monoclinic HfO<sub>2</sub> (space group P2<sub>1</sub>/c), scandium replacing hafnium, spin-polarized, total moment 2 μB at charge state +1 and 1 μB at charge state 0 by HISS (remark: the same atoms are lower as another defect; such values missed their lab check) -> accepting-mode phonon energy ħΩ for charge state +1, along the +1/0 configuration coordinate 31 meV, reorganization energy in charge state 0, from the optimized geometry of charge state +1 1.46 eV, Huang–Rhys factor on the q = 0 potential energy surface, starting from the q = +1 structure 40, accepting-mode phonon energy ħΩ for charge state 0, along the +1/0 configuration coordinate 33 meV, free-to-bound emission linewidth at 0 K (electron capture in charge state +1) 0.55 eV